{"compound": "Ge7Si2C", "space_group": "R3m", "method": "LDA", "remark": "doubtful: it includes the strain energy of another functional's geometry", "energy of formation [eV/atom]": 0.3}
{"compound": "Ge₂LuPt₂", "space_group": "I4/mmm", "method": "AM05", "remark": "doubtful: it includes the strain energy of another functional's geometry", "energy of formation [eV/atom]": -0.7}